Relaxed structures from a DFT study of interstitial H near the interface of pseudomorphic Al0.5Ga0.5N on GaN(0001)

They can include metastable forms and reference structures, such as a clean host or a free molecule. Learned potentials proposed many of the starting structures, and made any amorphous part.

A periodic cell (Al80Ga240HN320, charge -1), relaxed in HSE06:
641
Lattice="12.7344 11.0283 0 -12.7344 11.0283 0 0 0 25.6158" pbc="T T T"
N 0.001 1.839 0.725
N -4.78 4.595 0.683
N -1.592 4.597 0.726
N 1.589 4.595 0.68
N 4.778 4.598 0.726
N -6.37 7.351 0.682
N -3.184 7.355 0.727
N -0.003 7.353 0.683
N 3.185 7.355 0.727
N 6.366 7.352 0.682
N -11.141 10.109 0.726
N -7.961 10.108 0.683
N -4.774 10.111 0.726
N -1.595 10.109 0.682
N 1.593 10.112 0.726
N 4.773 10.109 0.682
N 7.96 10.111 0.726
N 11.139 10.108 0.683
N -9.553 12.865 0.68
N -6.365 12.868 0.727
N -3.186 12.866 0.682
N 0.001 12.868 0.727
N 3.181 12.866 0.682
N 6.368 12.868 0.727
N 9.547 12.865 0.683
N -4.777 15.623 0.683
N -1.59 15.624 0.727
N 1.589 15.622 0.682
N 4.776 15.625 0.727
N -3.182 18.382 0.727
N -0.003 18.378 0.683
N 3.185 18.38 0.728
Ga -3.19 3.674 1.332
Ga 0.004 3.679 1.343
Ga 3.178 3.674 1.33
Ga -4.782 6.431 1.334
Ga -1.588 6.437 1.346
Ga 1.586 6.431 1.332
Ga 4.78 6.437 1.346
Ga -9.547 9.193 1.346
Ga -6.372 9.188 1.334
Ga -3.179 9.194 1.347
Ga -0.006 9.189 1.334
Ga 3.188 9.194 1.347
Ga 6.362 9.188 1.333
Ga 9.555 9.193 1.347
Ga -7.965 11.945 1.332
Ga -1.597 11.945 1.334
Ga 4.77 11.945 1.334
Ga 11.137 11.945 1.331
Ga -11.138 11.95 1.343
Ga -4.771 11.95 1.347
Ga 1.596 11.951 1.347
Ga 7.963 11.951 1.347
Ga -6.363 14.708 1.346
Ga -3.189 14.702 1.334
Ga 0.004 14.708 1.348
Ga 3.178 14.702 1.335
Ga 6.371 14.708 1.348
Ga -4.78 17.459 1.333
Ga -1.588 17.464 1.348
Ga 1.586 17.458 1.334
Ga 4.78 17.464 1.348
Ga -0.006 20.215 1.332
N -3.187 3.676 3.294
N 0.001 3.678 3.3
N 3.181 3.675 3.292
N -4.778 6.433 3.295
N -1.591 6.435 3.302
N 1.589 6.433 3.293
N 4.777 6.435 3.302
N -9.549 9.191 3.302
N -6.369 9.189 3.295
N -3.182 9.192 3.303
N -0.003 9.191 3.295
N 3.185 9.193 3.303
N 6.364 9.19 3.295
N 9.551 9.191 3.303
N -11.142 11.948 3.3
N -7.961 11.946 3.294
N -4.773 11.949 3.303
N -1.594 11.947 3.296
N 1.593 11.95 3.304
N 4.772 11.947 3.295
N 7.959 11.949 3.303
N 11.139 11.946 3.293
N -6.365 14.706 3.302
N -3.186 14.704 3.296
N 0.001 14.706 3.304
N 3.181 14.704 3.296
N 6.368 14.706 3.304
N -4.778 17.461 3.295
N -1.591 17.462 3.304
N 1.589 17.46 3.296
N 4.777 17.462 3.304
N -0.003 20.217 3.294
Ga -0.002 1.838 3.927
Ga -4.776 4.596 3.934
Ga -1.594 4.595 3.928
Ga 1.592 4.596 3.93
Ga 4.774 4.595 3.928
Ga -6.367 7.353 3.935
Ga -3.186 7.352 3.93
Ga 0 7.353 3.932
Ga 3.182 7.352 3.929
Ga 6.367 7.353 3.933
Ga -11.144 10.109 3.928
Ga -7.959 10.11 3.933
Ga -4.777 10.109 3.931
Ga -1.592 10.111 3.934
Ga 1.59 10.11 3.931
Ga 4.775 10.111 3.934
Ga 7.957 10.109 3.93
Ga 11.143 10.11 3.932
Ga -9.551 12.867 3.93
Ga -6.369 12.866 3.929
Ga -3.183 12.867 3.935
Ga -0.002 12.866 3.932
Ga 3.184 12.868 3.935
Ga 6.365 12.866 3.931
Ga 9.551 12.867 3.932
Ga -4.775 15.624 3.933
Ga -1.593 15.623 3.932
Ga 1.592 15.624 3.936
Ga 4.774 15.623 3.932
Ga -3.185 18.38 3.931
Ga 0 18.381 3.934
Ga 3.182 18.38 3.931
N -0.002 1.838 5.886
N -4.777 4.596 5.891
N -1.594 4.596 5.886
N 1.591 4.596 5.887
N 4.775 4.596 5.886
N -6.368 7.352 5.892
N -3.186 7.353 5.889
N -0.001 7.354 5.889
N 3.183 7.353 5.888
N 6.367 7.353 5.89
N -11.144 10.108 5.886
N -7.959 10.109 5.89
N -4.776 10.109 5.889
N -1.593 10.11 5.892
N 1.59 10.11 5.889
N 4.775 10.111 5.891
N 7.957 10.109 5.889
N 11.141 10.109 5.889
N -9.551 12.866 5.887
N -6.367 12.866 5.888
N -3.184 12.867 5.892
N -0.001 12.867 5.891
N 3.183 12.867 5.893
N 6.365 12.867 5.89
N 9.549 12.867 5.889
N -4.775 15.624 5.891
N -1.593 15.623 5.891
N 1.591 15.624 5.893
N 4.774 15.624 5.891
N -3.185 18.38 5.89
N -0.001 18.38 5.891
N 3.182 18.379 5.89
Ga -3.185 3.677 6.523
Ga -0.002 3.676 6.52
Ga 3.183 3.677 6.52
Ga -4.776 6.434 6.526
Ga -1.594 6.433 6.522
Ga 1.591 6.434 6.522
Ga 4.774 6.433 6.522
Ga -9.552 9.19 6.523
Ga -6.367 9.19 6.525
Ga -3.185 9.19 6.526
Ga -0.001 9.191 6.524
Ga 3.182 9.191 6.524
Ga 6.366 9.191 6.525
Ga 9.549 9.19 6.524
Ga -11.144 11.947 6.52
Ga -7.959 11.947 6.522
Ga -4.776 11.947 6.524
Ga -1.592 11.948 6.526
Ga 1.59 11.948 6.526
Ga 4.775 11.948 6.526
Ga 7.957 11.947 6.524
Ga 11.141 11.947 6.522
Ga -6.368 14.704 6.522
Ga -3.184 14.705 6.526
Ga -0.001 14.705 6.527
Ga 3.183 14.705 6.527
Ga 6.366 14.705 6.526
Ga -4.776 17.462 6.526
Ga -1.593 17.462 6.526
Ga 1.591 17.462 6.527
Ga 4.774 17.462 6.527
Ga -0.001 20.219 6.523
N -3.186 3.677 8.477
N -0.002 3.676 8.477
N 3.184 3.677 8.474
N -4.776 6.433 8.482
N -1.594 6.434 8.479
N 1.591 6.436 8.477
N 4.775 6.434 8.479
N -9.552 9.189 8.48
N -6.367 9.189 8.48
N -3.184 9.19 8.484
N -0.001 9.192 8.48
N 3.182 9.192 8.482
N 6.365 9.19 8.481
N 9.547 9.189 8.482
N -11.144 11.946 8.477
N -7.958 11.946 8.477
N -4.775 11.947 8.482
N -1.592 11.948 8.483
N 1.59 11.948 8.485
N 4.774 11.948 8.482
N 7.955 11.947 8.482
N 11.139 11.946 8.477
N -6.367 14.705 8.479
N -3.184 14.705 8.483
N -0.001 14.705 8.486
N 3.183 14.706 8.484
N 6.366 14.705 8.485
N -4.777 17.461 8.482
N -1.593 17.462 8.485
N 1.591 17.462 8.483
N 4.774 17.462 8.486
N -0.001 20.217 8.477
Ga -0.003 1.837 9.112
Ga -4.774 4.596 9.119
Ga -1.594 4.595 9.115
Ga 1.592 4.596 9.11
Ga 4.774 4.595 9.115
Ga -6.366 7.353 9.118
Ga -3.185 7.351 9.121
Ga -0.002 7.353 9.113
Ga 3.183 7.352 9.115
Ga 6.366 7.352 9.118
Ga -11.145 10.108 9.116
Ga -7.959 10.108 9.114
Ga -4.777 10.108 9.12
Ga -1.592 10.11 9.117
Ga 1.589 10.109 9.119
Ga 4.775 10.11 9.117
Ga 7.956 10.108 9.119
Ga 11.142 10.108 9.113
Ga -9.55 12.867 9.11
Ga -6.368 12.866 9.116
Ga -3.184 12.867 9.118
Ga -0.002 12.867 9.121
Ga 3.183 12.868 9.118
Ga 6.365 12.867 9.12
Ga 9.549 12.868 9.113
Ga -4.777 15.624 9.118
Ga -1.594 15.624 9.122
Ga 1.592 15.626 9.119
Ga 4.774 15.624 9.122
Ga -3.187 18.379 9.12
Ga 0 18.383 9.119
Ga 3.181 18.382 9.122
N -0.007 1.834 11.066
N -4.773 4.596 11.074
N -1.597 4.594 11.07
N 1.593 4.599 11.06
N 4.774 4.595 11.07
N -3.185 7.349 11.08
N -6.365 7.352 11.074
N -0.003 7.356 11.066
N 3.184 7.354 11.07
N 6.367 7.353 11.073
N -11.146 10.106 11.07
N -7.957 10.105 11.066
N -4.778 10.107 11.078
N -1.591 10.112 11.073
N 1.588 10.109 11.078
N 4.776 10.112 11.072
N 7.954 10.107 11.077
N 11.142 10.104 11.065
N -9.547 12.866 11.06
N -6.366 12.866 11.071
N -3.181 12.869 11.073
N -0.004 12.866 11.08
N 3.184 12.869 11.074
N 6.361 12.866 11.078
N 9.546 12.87 11.065
N -4.776 15.624 11.073
N -1.596 15.623 11.081
N 1.593 15.626 11.075
N 4.772 15.623 11.081
N -3.189 18.377 11.078
N 0.001 18.383 11.075
N 3.18 18.381 11.081
Ga -3.182 3.675 11.723
Ga 0.001 3.676 11.697
Ga 3.181 3.675 11.708
Ga -4.777 6.431 11.721
Ga -1.589 6.429 11.712
Ga 1.588 6.437 11.704
Ga 4.774 6.431 11.71
Ga -9.553 9.196 11.712
Ga -6.37 9.188 11.718
Ga -3.182 9.189 11.709
Ga -0.004 9.188 11.717
Ga 3.184 9.191 11.706
Ga 6.362 9.188 11.719
Ga 9.55 9.19 11.706
Ga -11.142 11.948 11.697
Ga -7.957 11.943 11.705
Ga -4.774 11.948 11.707
Ga -1.595 11.947 11.719
Ga 1.592 11.949 11.708
Ga 4.771 11.947 11.719
Ga 7.958 11.949 11.706
Ga 11.132 11.942 11.704
Ga -6.37 14.705 11.71
Ga -3.189 14.704 11.72
Ga 0.001 14.707 11.709
Ga 3.18 14.705 11.72
Ga 6.37 14.707 11.71
Ga -4.781 17.459 11.72
Ga -1.591 17.465 11.71
Ga 1.588 17.463 11.721
Ga 4.776 17.465 11.71
Ga -0.001 20.222 11.723
N 0.034 3.691 13.638
N -11.113 11.97 13.638
N -3.207 3.658 13.687
N 3.153 3.658 13.662
N -4.803 6.414 13.686
N -1.557 6.444 13.664
N 1.561 6.434 13.658
N 4.802 6.446 13.661
N -9.525 9.215 13.664
N -6.394 9.169 13.683
N -3.151 9.205 13.662
N -0.032 9.177 13.682
N 3.213 9.212 13.658
N 6.332 9.171 13.685
N 9.574 9.203 13.657
N -7.974 11.92 13.658
N -1.622 11.932 13.685
N 4.742 11.932 13.684
N 11.089 11.917 13.655
N -4.74 11.963 13.659
N 1.621 11.968 13.661
N 7.981 11.963 13.657
N -6.342 14.721 13.661
N -3.215 14.689 13.686
N 0.03 14.725 13.663
N 3.153 14.69 13.686
N 6.399 14.724 13.663
N -4.81 17.442 13.685
N 1.561 17.448 13.687
N -1.561 17.483 13.663
N 4.805 17.483 13.663
N -0.028 20.208 13.687
Al 1.591 4.609 14.241
Al -9.539 12.859 14.241
Ga -0.017 1.828 14.251
Al -4.768 4.592 14.272
Ga -1.567 4.583 14.309
Ga 4.762 4.588 14.303
Al -6.365 7.35 14.269
Ga -3.174 7.347 14.285
Al 6.359 7.347 14.27
Al 0 7.352 14.266
Ga 3.184 7.354 14.28
Ga -11.141 10.137 14.309
Al -7.958 10.109 14.266
Ga -4.771 10.109 14.281
Al -1.593 10.109 14.268
Ga 1.593 10.111 14.281
Al 4.772 10.11 14.267
Ga 7.958 10.109 14.281
Al 11.135 10.106 14.265
Ga -6.365 12.866 14.28
Al -3.185 12.867 14.268
Ga 0.002 12.87 14.281
Al 3.181 12.868 14.268
Ga 6.367 12.869 14.281
Al 9.545 12.862 14.265
Al -4.784 15.62 14.27
Ga -1.591 15.628 14.282
Al 1.59 15.628 14.269
Ga 4.779 15.629 14.282
Ga -3.186 18.38 14.282
Al -0.001 18.39 14.272
Ga 3.184 18.392 14.285
N 1.566 4.659 16.101
N -9.508 12.812 16.101
N -0.067 1.8 16.163
N -4.798 4.572 16.166
N -6.394 7.328 16.165
N -0.037 7.349 16.161
N 6.329 7.33 16.165
N -3.146 7.36 16.242
N 3.219 7.386 16.236
N -7.98 10.078 16.162
N -4.741 10.122 16.239
N -1.625 10.095 16.164
N 1.62 10.132 16.239
N 4.742 10.097 16.163
N 7.98 10.123 16.239
N 11.093 10.07 16.159
N -3.211 12.849 16.164
N 9.492 12.844 16.159
N -6.321 12.88 16.236
N 0.029 12.887 16.239
N 3.148 12.852 16.164
N 6.387 12.885 16.239
N -4.813 15.602 16.165
N -1.564 15.643 16.239
N 1.559 15.61 16.165
N 4.805 15.644 16.24
N -3.162 18.39 16.239
N -0.032 18.372 16.167
N 3.21 18.408 16.242
N -1.521 4.587 16.259
N 4.786 4.601 16.252
N -11.114 10.175 16.259
Al 0.135 3.595 16.846
Ga 3.08 3.616 16.832
Ga -3.162 3.667 16.807
Ga -4.777 6.422 16.807
Al -1.57 6.413 16.805
Ga 1.584 6.444 16.795
Al 4.77 6.421 16.803
Al -9.557 9.22 16.805
Ga -6.374 9.18 16.807
Al -3.174 9.187 16.802
Ga -0.012 9.188 16.807
Al 3.19 9.198 16.803
Ga 6.352 9.181 16.806
Al 9.549 9.186 16.803
Ga -7.954 11.935 16.795
Al -4.765 11.949 16.802
Ga -1.6 11.944 16.807
Ga 4.763 11.945 16.808
Ga 11.104 11.925 16.791
Al 1.596 11.953 16.803
Al 7.954 11.95 16.803
Al -11.146 12.105 16.846
Al -6.38 14.706 16.803
Ga -3.197 14.701 16.806
Al 0.005 14.712 16.802
Ga 3.175 14.704 16.807
Al 6.378 14.71 16.802
Ga -4.792 17.451 16.807
Al -1.586 17.471 16.802
Ga 1.581 17.466 16.807
Al 4.779 17.471 16.802
Ga 0.003 20.242 16.807
H 1.566 2.743 17.442
N -1.563 6.46 18.703
N 4.813 6.461 18.701
N -9.514 9.202 18.703
N -3.15 9.213 18.698
N 3.216 9.213 18.699
N 9.58 9.208 18.699
N -4.74 11.967 18.699
N 1.625 11.969 18.698
N 7.988 11.967 18.699
N -6.324 14.724 18.701
N 0.034 14.725 18.698
N 6.397 14.724 18.698
N -1.56 17.479 18.698
N 4.81 17.48 18.698
N -3.226 3.657 18.77
N -0.006 3.717 18.76
N 3.188 3.679 18.817
N -4.808 6.416 18.769
N 1.56 6.416 18.765
N -6.398 9.172 18.769
N -0.032 9.174 18.769
N 6.334 9.175 18.768
N -11.11 11.922 18.76
N -7.99 11.929 18.765
N -1.623 11.93 18.768
N 4.741 11.93 18.768
N 11.106 11.927 18.763
N -3.213 14.686 18.767
N 3.151 14.687 18.767
N -4.808 17.443 18.769
N 1.559 17.442 18.768
N -0.038 20.192 18.77
Ga 0.012 1.846 19.342
Al -4.783 4.591 19.333
Ga -1.601 4.607 19.348
Al 1.587 4.584 19.343
Ga 4.796 4.607 19.344
Al -6.373 7.349 19.334
Al -0.006 7.346 19.333
Ga -3.175 7.359 19.334
Ga 3.19 7.354 19.332
Al 6.36 7.352 19.334
Ga -11.137 10.096 19.348
Al -7.968 10.108 19.333
Ga -4.768 10.115 19.334
Al -1.598 10.106 19.334
Ga 1.599 10.114 19.334
Al 4.768 10.107 19.334
Ga 7.966 10.115 19.334
Al 11.137 10.108 19.332
Al -9.563 12.868 19.343
Ga -6.363 12.872 19.332
Al -3.19 12.863 19.334
Ga 0.008 12.872 19.335
Al 3.177 12.864 19.334
Ga 6.374 12.872 19.335
Al 9.546 12.864 19.332
Al -4.78 15.619 19.334
Ga -1.584 15.628 19.334
Al 1.586 15.622 19.334
Ga 4.783 15.629 19.334
Ga -3.177 18.385 19.335
Al -0.009 18.377 19.333
Ga 3.193 18.385 19.334
N -4.815 4.576 21.229
N 1.557 4.579 21.242
N -6.404 7.332 21.229
N -0.037 7.334 21.23
N 6.334 7.336 21.23
N -7.995 10.088 21.23
N -1.628 10.091 21.229
N 4.74 10.091 21.229
N 11.106 10.088 21.23
N -9.583 12.845 21.242
N -3.218 12.847 21.229
N 3.147 12.847 21.229
N 9.513 12.847 21.23
N -4.807 15.604 21.23
N 1.556 15.602 21.228
N -0.037 18.357 21.229
N 0.025 1.853 21.312
N -1.575 4.62 21.317
N 4.817 4.62 21.314
N -3.156 7.373 21.3
N 3.215 7.372 21.299
N -11.114 10.112 21.317
N -4.746 10.128 21.298
N 1.621 10.129 21.298
N 7.988 10.128 21.299
N -6.336 12.885 21.299
N 0.03 12.885 21.298
N 6.395 12.885 21.299
N -1.561 15.64 21.298
N 4.804 15.64 21.298
N -3.153 18.398 21.299
N 3.214 18.394 21.299
Ga -3.198 3.671 21.867
Al 0 3.681 21.862
Ga 3.178 3.674 21.86
Ga -4.786 6.428 21.863
Al -1.59 6.439 21.87
Ga 1.582 6.429 21.865
Al 4.782 6.439 21.869
Al -9.545 9.19 21.87
Ga -6.378 9.185 21.863
Al -3.18 9.195 21.866
Ga -0.011 9.184 21.863
Al 3.188 9.194 21.865
Ga 6.357 9.186 21.864
Al 9.556 9.194 21.865
Al -11.139 11.946 21.862
Ga -7.969 11.942 21.865
Ga -1.602 11.942 21.864
Ga 4.764 11.942 21.864
Ga 11.131 11.941 21.864
Al -4.771 11.951 21.865
Al 1.596 11.951 21.866
Al 7.964 11.951 21.865
Al -6.359 14.709 21.869
Ga -3.193 14.699 21.864
Al 0.005 14.708 21.866
Ga 3.173 14.699 21.864
Al 6.371 14.708 21.866
Ga -4.786 17.456 21.863
Al -1.587 17.464 21.866
Ga 1.581 17.456 21.863
Al 4.78 17.464 21.866
Ga -0.013 20.21 21.867
N -3.222 3.656 23.829
N 0.033 3.698 23.764
N 3.151 3.658 23.826
N -4.81 6.414 23.825
N 1.557 6.417 23.827
N -1.558 6.458 23.767
N 4.811 6.458 23.766
N -9.513 9.208 23.767
N -6.4 9.17 23.825
N -3.149 9.212 23.763
N -0.034 9.173 23.825
N 3.218 9.213 23.762
N 6.332 9.172 23.825
N 9.584 9.21 23.762
N -7.991 11.927 23.827
N -1.626 11.929 23.824
N 4.74 11.929 23.824
N 11.105 11.927 23.827
N -11.108 11.966 23.764
N -4.739 11.968 23.762
N 1.626 11.969 23.762
N 7.992 11.968 23.762
N -6.329 14.724 23.766
N -3.217 14.685 23.825
N 0.035 14.725 23.762
N 3.149 14.685 23.824
N 6.401 14.725 23.763
N -4.81 17.442 23.825
N 1.557 17.441 23.825
N -1.558 17.481 23.763
N 4.811 17.481 23.763
N -0.037 20.197 23.829
Ga 0.005 1.841 24.384
Al -4.781 4.594 24.398
Ga -1.588 4.599 24.386
Al 1.588 4.594 24.394
Ga 4.781 4.599 24.386
Al -6.371 7.35 24.397
Ga -3.18 7.357 24.389
Al -0.004 7.352 24.398
Ga 3.188 7.357 24.389
Al 6.364 7.352 24.398
Ga -11.138 10.112 24.386
Al -7.962 10.107 24.398
Ga -4.771 10.113 24.388
Al -1.596 10.108 24.397
Ga 1.597 10.114 24.388
Al 4.771 10.108 24.397
Ga 7.964 10.113 24.388
Al 11.137 10.107 24.398
Al -9.555 12.865 24.394
Ga -6.362 12.869 24.389
Al -3.187 12.865 24.398
Ga 0.005 12.87 24.389
Al 3.179 12.865 24.398
Ga 6.372 12.87 24.389
Al 9.546 12.864 24.398
Al -4.778 15.622 24.398
Ga -1.587 15.627 24.389
Al 1.588 15.622 24.398
Ga 4.78 15.627 24.389
Ga -3.179 18.384 24.388
Al -0.005 18.378 24.399
Ga 3.189 18.383 24.39
